Calculated properties

We ran HSE06 on r²SCAN geometries on an O atom (bonded to 1 Ga and 2 Zn; to 1 Ga and 3 Zn without the defect; 3.80 Å from the defect) at interstitial H (charge -1; as a hydroxyl; nearest metals Zn at 2.2 Å, Ga at 2.4 Å, Ga at 2.6 Å, In at 2.7 Å and Ga at 3.1 Å) in glassy InGaZnO4 (remark: such values missed their lab check; a learned potential made the glass; the structure isn't a minimum in HSE06; metals trap two of the electrons, and in HSE06 such forms are almost never as stable as charge +1; includes a lasting rearrangement of the glass) and found that its ¹⁷O quadrupolar coupling constant C_Q is 4.40 MHz.